Simulation summary

1. GeTe₂ (germanium ditelluride) in Fdd2, orthorhombic, +1.5% equibiaxial strain in (001): PET-OMat-S+D3(BJ) (machine-learned potential) atomic volume 35.7 A^3/atom
2. ZnSiPSb in I2₁2₁2₁, orthorhombic: HSE06 atomic volume 23.1 A^3/atom
3. Tl₃VO₄ (thallium(I) orthovanadate) in Imm2, orthorhombic, uniaxial [100] strain of -0.75%: r2SCAN atomic volume 19.6 A^3/atom
4. CuIr₂Y₂ in Immm, orthorhombic, uniaxial [010] strain of -3%: r2SCAN atomic volume 19.4 A^3/atom